First-principles data

## BPSG with an atomic ratio B:P:Si = 3:2:14 (modeled as Si₂₈B₆P₄O₇₅), reaction P-O + HBr → P-Br + H-O of one molecule with one P-O bond, at one 1.58 Å bond picked for a low transition state and for a low product, with the attacked P bonded to 4 O, and the leaving O to 1 P and 1 Si at an angle of 137° to the bond, in the product
r²SCAN+rVV10 results
remark: the glass is a bond-switching model
Bader charge on P at the site of attack: 3.34 e
atoms-in-molecules (AIM) net charge of the leaving oxygen: -1.48 e
Bader charge of the bromine from the molecule: -0.36 e
Bader charge of the transferred hydrogen: 0.67 e